Calculated properties

Within DFT-r2SCAN, PdSiSe in Pca2₁ is found to have a magnetic moment per atom of 0.00 μB per atom.
Within DFT-r2SCAN, TaTiS₄ in P2/m is found to have a D_calc of 4.86 g/cm3, a decomposition energy (negative if stable) of 0 meV atom⁻¹, a cohesive energy of 5.43 eV/atom and an electronic density of states at the Fermi level N(E_F) of 0.38 per eV per atom.